DFT results

Au9Ag2Sn (space group P4/mmm), neutral Sn-on-Au antisite (site 3 of 4), 24-atom cell, from the pure elements
functional: PBEsol
remark: doubtful
formation energy E_f: -0.33 eV

Ti4Pt4Ge3Si (space group R3m), neutral Pt vacancy (site 3 of 4), 36-atom cell, from the pure elements
functional: PET-OMat-S (machine-learned potential)
formation energy E_f: 3.39 eV